DFT results

Formula	Space group	Method	Formation energy per atom [eV atom⁻¹]
Ga₃VMg₂	Cmcm, orthorhombic	r2SCAN	-0.2